Q: What does HSEsol give for hexagonal BaNaAs [#194]?
A: The computed minimum vertical gap between the valence and conduction bands is 1.30 eV, the bandgap calculated with spin–orbit coupling (SOC) is 1.01 eV, the crystal density is 4.44 g cm⁻³ and the energy above the convex hull of competing phases is 56 meV per atom.

Task: estimate the r²SCAN result for GeIr2O6 [P-421m].
Answer: computed minimum vertical gap between the valence and conduction bands 0.13 eV